First-principles data

Compound & Symmetry & Functional & Electronic permittivity by r2SCAN \\
\hline
HgBe$_{4}$I$_{10}$ (mercury beryllium iodide) & I$\bar{4}$ & r2SCAN & 2.87 \\
AlAgGe$_{2}$As$_{4}$ & I$\bar{4}$ & r2SCAN & 16.66 \\
MgSnP$_{2}$ (magnesium tin phosphide) & P$\bar{4}$m2 & r2SCAN & 8.44 \\
TlPt$_{2}$Fe$_{6}$LaSb$_{24}$ & R$\bar{3}$ & r2SCAN & 29.35 \\
Cs$_{2}$TiMo$_{3}$O$_{12}$ (cesium titanium molybdenum oxide) & C2 & r2SCAN & 2.99 \\
AgBe2AlTe4 & I-4 & r2SCAN & 7.39 \\
AlZnAsSe & R3m & r2SCAN & 7.30 \\
Zn4TeSe3 & P-43m & r2SCAN & 6.81 \\
Zn$_{2}$HgAsI$_{3}$ & Pmm2 & r2SCAN & 6.09 \\
Sn$_{2}$Be$_{3}$P$_{4}$Se & P1 & r2SCAN & 9.04 \\
Ga$_{3}$AsS$_{3}$ & Cm & r2SCAN & 6.60 \\
K$_{2}$Mg$_{3}$Te$_{4}$ (potassium magnesium telluride) & Pm & r2SCAN & 4.59 \\
CuBe2BS4 & Pnma & r2SCAN & 6.08 \\
InAl3N4 & P-43m & r2SCAN & 4.88 \\
RbNaMgBr2Cl2 & P21/c & r2SCAN & 2.72 \\
CuAl$_{5}$S$_{8}$ (copper aluminum sulfide) & F$\bar{4}$3m & r2SCAN & 6.12 \\
Y$_{8}$Pt$_{8}$O$_{27}$ (yttrium platinum oxide) & Pmm2 & r2SCAN & 9.04 \\
LiGaTi$_{2}$O$_{6}$ (lithium gallium titanium oxide) & R3 & r2SCAN & 5.14 \\
Al$_{4}$Be$_{6}$Si$_{8}$C$_{11}$N$_{4}$ & Cm & r2SCAN & 5.92 \\
K$_{2}$ZnSnSe$_{4}$ (potassium zinc tin selenide) & I$\bar{4}$2m & r2SCAN & 5.27 \\
Cu2AuNbTe4 & P-42m & r2SCAN & 9.78 \\
SnTi$_{2}$Al$_{2}$GeSiO$_{13}$ & P3 & r2SCAN & 3.66 \\
TlLaS$_{2}$ (thallium lanthanum sulfide) & R$\bar{3}$m & r2SCAN & 6.36 \\
KSbS2 & C2/c & r2SCAN & 6.81 \\